First-principles data

r2SCAN on r2SCAN+rVV10 geometries run on free-standing rutile (P42/mnm) TiO₂(110) slab with 4 cation layers, 2×1 in-plane cell, 2 excess O bonded as peroxide on each of the two surfaces per 38 Å² (remark: not checked against measurements; these methods wrongly put other TiO2 phases below rutile) finished: energy above the bulk rutile polymorph (P42/mnm) plus free O₂ at 0 K = 432.2 meV per cation